formula  symmetry  system  functional  result  measured
tetragonal In2CuAg  P4mm  -  rev-vdW-DF2  near-Fermi-level density of states (DOS, window half-width ≈ 0.2 eV) 0.368 states/eV per atom  -
La2Mn3AuSi4  P-4m2  +1.5% biaxial strain in the (001) plane  GGA-PBE  near-Fermi-level density of states (DOS, window half-width ≈ 0.2 eV) 0.673 states/eV per atom; spin polarization ratio near the Fermi energy -10.60 %; max. atomic spin moment ms 2.856 Bohr magnetons  -
tetragonal Y2PCl3  P4/mmm  -  PET-MAD-S 1.6 (machine-learned potential)  formation energy -2.11 eV per atom  -
rhombohedral antimony trisulfide (Sb2S3)  R-3m  biaxially strained by +1.5% in the (0001) plane  HSE  theoretical band gap Eg 0.51 eV  unstrained Sb2S3 (stibnite, Pnma): band gap = 1.72 eV
rhombohedral NbTaNa2O6  R-3  -  GGA-PBEsol  formation energy -2.64 eV per atom  -
trigonal Cu3Li3PAs  P3m1  under uniaxial strain of +2% in the [1-100] direction, other dimensions fixed  RPBE  near-Fermi-level density of states (DOS, window half-width ≈ 0.2 eV) 0.054 states/eV per atom  -
B2 RuAl  Pm-3m  +2% biaxial strain in the (111) plane  CHGNet 0.3.0 (machine-learned potential)  strain energy 6.874 meV/atom; direction-averaged in-plane stress σip (positive for tension) 4.157 GPa  -
rhombohedral aluminum phosphide (AlP)  R-3m  at the lattice parameters of GaP  GGA-PBE  shear modulus (VRH average) 43.28 GPa; Hill Young's modulus EH 110.2 GPa; elastic constant C11 142.8 GPa; elastic constant C12 49.59 GPa; elastic constant C13 40.77 GPa  -
wurtzite indium arsenide  P6_3mc  -  GGA-PBE  incompressibility 49 GPa  InAs (phase not stated): bulk modulus = 57.9 GPa (293 K, from single-crystal elastic constants)
BiSnSbTe4  -  two-dimensional structure, -1.5% in-plane biaxial strain  PBE0@PBE  CBM depth below vacuum 3.80 eV  -
cubic BiAg3  Pm-3m  -  GGA-PBE  formation energy 0.06 eV per atom  -
tetragonal lanthanum copper oxysulfide (LaCuOS)  P4/nmm  uniaxially strained by -1.5% along [110]  PET-MAD-S 1.6 (machine-learned potential)  strain energy 1.418 meV/atom; tension-positive uniaxial stress -1.805 GPa  -
LiZnH2  P4/mmm  -  GGA-PBEsol  formation energy -0.04 eV per atom  -
cubic CuNa3I4  P-43m  -  PW91  softest optical mode frequency at q = 0 (negative if unstable) 20.35 1/cm  -
HfZrTi2O8  Pm  +1.6% biaxial strain in the (001) plane, other dimensions held  SevenNet-l3i5 (machine-learned potential)  strain energy 7.611 meV/atom; direction-averaged in-plane stress σip (positive for tension) 3.824 GPa  -
tetragonal ZnSnO2  P4mm  at 1 GPa  PBE+D3(BJ)  V/N 15.4 A^3/atom  -